Calculated properties

LaZr2Ir2 (I4/mmm), under 2 GPa
functional: LDA
density of states within about 0.2 eV of the Fermi level: 0.741 states/eV per atom